Simulation summary

formula	space group	system	functional	formation energy [eV]
Hg4 S1 Se1 Te2	I-42m, #121	neutral vacancy on the Hg sublattice (V_{Hg}), 32-atom supercell, referenced to the pure elements	DFT (PBEsol)	1.52